Simulation summary

| Formula | Symmetry | Method | Result |
|---|---|---|---|
| Ta<sub>5</sub>Si<sub>3</sub>B | P6<sub>3</sub>/mcm | r²SCAN | ε<sub>2</sub> at 0.5 eV excluding the intraband (Drude) term 68; ε<sub>2</sub> at 0.75 eV excluding the intraband (Drude) term 58; ε<sub>2</sub> at 1 eV excluding the intraband (Drude) term 49; ε<sub>2</sub> at 1.25 eV excluding the intraband (Drude) term 36; ε<sub>2</sub> at 1.5 eV excluding the intraband (Drude) term 30; ε<sub>2</sub> at 2 eV excluding the intraband (Drude) term 23 |
| triclinic C15H17AgN2O2S | P-1, triclinic | r2SCAN+rVV10 | calculated band gap 3.0 eV |